Computed values

## CsBaIrH6 (F-43m)
vdW-DF results
formation energy per atom: -0.6 eV/atom

## Ti2InN (R3m), neutral H(i), 28-atom supercell
HSE results
density of states within about 0.4 eV of the Fermi energy: 0.364 states/eV per atom